Computed values

crystal, symmetry, case, theory, remark, result, experiment
Li5Sn, F-43m, -, DFT (r2SCAN), -, largest atom-resolved magnetic moment 0.13 Bohr magnetons; spontaneous magnetization 0.11 T; unsigned degree of spin polarisation at E_F 100 %; min(E_non-FM) − E_FM 75 meV per magnetic atom, -
LiMgCo2H6, P4/mmm, -, DFT (r2SCAN), -, density ρ 3.73 g cm⁻³; energy relative to the most stable decomposition products 87 meV/atom; atomisation energy per atom 2.89 eV per atom; electronic density of states at the Fermi level N(E_F) 0.09 per eV per atom, -
ScRh2Sn2, P-3m1, -, DFT (r2SCAN), -, formation energy from the elements -0.8 eV per atom, -
LuBi(BO3)2, P21, -, DFT (r2SCAN), -, atomic volume 12 Å3/atom, -
Hf5CuTe2, I4/mcm, -, r2SCAN+rVV10, -, atomic volume 20 Å3/atom, -
TbBeSi2, Cmcm, -, DFT (PBE), -, density ρ 5.65 g cm⁻³; energy relative to the most stable decomposition products 80 meV/atom; electronic density of states at the Fermi level N(E_F) 0.35 per eV per atom, -
CaSO4, P42nm, -, hybrid DFT (HSE06), -, computed lowest direct bandgap 6.60 eV, -
Be3BN3, P63/m, -, DFT (r2SCAN), -, formation energy from the elements -1.1 eV per atom, -
LiLuO2, Pnma, -, hybrid DFT (HSE06), -, net spin moment 0.0 μB/atom, -
Li2CuSb, F-43m, -, DFT (PBE), -, net spin moment 0.0 μB/atom, -
ThMn4As4, P2/m, -, hybrid DFT (HSE06), -, computed band gap E_g 0.2 eV, -
Mn3S4, I41/amd, -, DFT (r2SCAN), -, net spin moment 0.0 μB/atom, -
Pd6CdZn, P4/mmm, -, DFT (r2SCAN), -, bulk elastic modulus 160 GPa, -
K2PtP2, Cmcm, -, DFT (r2SCAN), -, atomic volume 27 Å3/atom, -
CaBeH4, Cmcm, -, hybrid DFT (HSE06), -, computed band gap E_g 4.7 eV, -
LaPtAuSi2, I4mm, -, DFT (r2SCAN), -, density ρ 10.08 g cm⁻³; energy relative to the most stable decomposition products 137 meV/atom; atomisation energy per atom 5.34 eV per atom; electronic density of states at the Fermi level N(E_F) 0.45 per eV per atom, -
potassium ruthenate, P-3m1, -, DFT (r2SCAN), -, formation energy from the elements -1.5 eV per atom, -
AgLa2CuSe4, P21, -, DFT (r2SCAN), -, formation energy from the elements -1.5 eV per atom, -
LiAlS2, P41212, -, r2SCANh, -, computed band gap E_g 4.9 eV, -
Eu(OH)2Cl, P21/m, -, r2SCAN+rVV10, the magnetic order is undecided, largest atom-resolved magnetic moment 5.98 Bohr magnetons; spontaneous magnetization 0.00 T; min(E_non-FM) − E_FM 0.0 meV per magnetic atom, -
SrCaZn2Pb2, P3m1, -, DFT (r2SCAN), -, bulk elastic modulus 40 GPa, -
CsAgFe2Te4, P2, -, "r2SCAN linear response, mean field", -, T_N^MFA (linear response) 1424 K, -
V2OCl2, P-3m1, -, r2SCAN+rVV10, -, net spin moment 0.0 μB/atom, -
NiCoO2, Fd-3m, -, PBE+U, -, altermagnetic (AM) stabilisation energy ΔE = min(E_non-AM) − min(E_AM) 0.1 meV per magnetic atom; mean altermagnetic band splitting 0.040 eV; maximal altermagnetic spin-splitting energy 0.21 eV, -
KLaSi, P63/mmc, -, DFT (r2SCAN), -, atomic volume 29 Å3/atom, -
calcium indium sulfide, R-3m, -, r2SCAN+rVV10, -, computed band gap E_g 1.0 eV, CaIn2S4 (Fd-3m): band gap 1.98 eV
Ca2MnWO6, P21/c, -, DFT (r2SCAN), -, formation energy from the elements -2.8 eV per atom, -
RbPbSb, P63mc, -, HSEsol, -, computed band gap E_g 0.6 eV, -
YNb2Mo2N5, R-3m, -, DFT (PBE), -, net spin moment 0.0 μB/atom, -
Cs3BP2, C2/c, -, r2SCAN+rVV10, -, net spin moment 0.0 μB/atom, -
Sc2Au3Zn, C2/m, spin-paired calculation, DFT (r2SCAN), -, formation energy from the elements -0.7 eV per atom, -
KLi2BP2, I4/mmm, -, DFT (PBE), -, formation energy from the elements -0.5 eV per atom, -